{"compound": "Ga2AlP2Sb", "space_group": "P3m1", "method": "PET-MAD-S 1.6 (machine-learned potential)", "elastic stiffness constant C44 [GPa]": 36.23, "Poisson's ratio from the Hill-averaged bulk and shear moduli": 0.254, "Vickers hardness predicted by an empirical model [GPa]": 5.958, "longitudinal acoustic velocity (polycrystalline average) [km/s]": 5.330, "polycrystalline shear wave velocity [km/s]": 3.062, "θD from the mean sound velocity [K]": 355.9}